Calculations on Ca on Al's site next to Ti on Al's site in wurtzite AlN in P63mc (charge +1, spin 1/2, about C1 symmetry, nucleus: N with 3 Al at 1.90 to 1.94 Å and 1 Ca at 2.21 Å, with the most spin) with PBEsol on HSE06 geometries yield a ¹⁴N isotropic hyperfine coupling constant of 15.3 MHz, a ¹⁴N anisotropic hyperfine constant b (A∥ = a + 2b) of 25.3 MHz, a CQ(¹⁴N) of 3.19 MHz and a spin-up minus spin-down electron count in the atom's Voronoi cell of 0.537 electrons. Calculations on substitutional F on the O site adjacent to substitutional N on the O site (F_O–N_O) in tetragonal germanium(IV) oxide (charge +1, spin 1/2, about C2v symmetry, nucleus: N with 3 Ge at 1.89 to 1.97 Å, part of the defect and with the most spin) with PBEsol on HSE06 geometries yield a ¹⁴N isotropic hyperfine coupling constant of 24.1 MHz, a ¹⁴N anisotropic hyperfine constant b (A∥ = a + 2b) of 36.6 MHz, a CQ(¹⁴N) of 2.35 MHz and a spin-up minus spin-down electron count in the atom's Voronoi cell of 0.768 electrons. Calculations on substitutional C on the N site adjacent to a vacancy on the B sublattice (C_N–V_B) in BN (boron nitride) in F4̄3m, No. 216 (charge 0, spin 1, about C3v symmetry, nucleus: N with 4 B at 1.56 to 1.58 Å, 2.47 Å from the atom with the most spin, mean of 3 alike) with DD-PBE0 on HSE06 geometries yield a ¹⁴N isotropic hyperfine coupling constant of 2.85 MHz, a ¹⁴N anisotropic hyperfine constant b (A∥ = a + 2b) of 1.11 MHz, a CQ(¹⁴N) of 0.23 MHz and a spin-up minus spin-down electron count in the atom's Voronoi cell of 0.034 electrons. With DD-PBE0 on HSE06 geometries, we obtain for substitutional B on the Ga site adjacent to substitutional Ca on the Ga site (B_Ga–Ca_Ga) in hexagonal gallium mononitride (charge 0, spin 1/2, about Cs symmetry, nucleus: N with 4 Ga at 1.94 to 1.95 Å, 2.99 Å from the atom with the most spin, mean of 2 alike) a ¹⁴N isotropic hyperfine coupling constant of 4.07 MHz, a ¹⁴N anisotropic hyperfine constant b (A∥ = a + 2b) of 2.81 MHz and a spin-up minus spin-down electron count in the atom's Voronoi cell of 0.050 electrons. With HSE06, we obtain for substitutional C on the Si site adjacent to substitutional Ti on the Si site (C_Si–Ti_Si) in beta-trisilicon tetranitride in P6₃/m, No. 176 (charge +1, spin 1/2, about C1 symmetry, nucleus: N with 2 Si at 1.72 Å, with the most spin) a ¹⁴N isotropic hyperfine coupling constant of 24.2 MHz, a ¹⁴N anisotropic hyperfine constant b (A∥ = a + 2b) of 37.2 MHz, a CQ(¹⁴N) of 5.16 MHz, a η of 0.64, a spin-up minus spin-down electron count in the atom's Voronoi cell of 0.782 electrons and a PAW-sphere s spin population of the atom of 0.018 electrons.